Computed values

MoWPt4Co2 in Amm2, No. 38, 1/1 superlattice
functional: DFT (PBEsol)
N(E) within ~0.4 eV of E_F: 0.964 states/eV per atom
electron spin polarization in an energy window around E_F: -16.27 %
largest atomic spin magnetic moment: 0.557 μ_B

FeNi2W in P4/mmm, No. 123
functional: TPSS
N(E) within ~0.4 eV of E_F: 0.770 states/eV per atom

AgInSeS in Pm, 1 + 1 superlattice
functional: AM05
remark: doubtful: it includes the strain energy of another functional's geometry
formation enthalpy: -0.31 eV atom⁻¹

HfTiFe3As2 in R3m, No. 160, 1/1 superlattice
functional: vdW-DF2
hole conductivity effective mass (directional harmonic mean): 0.466 m_0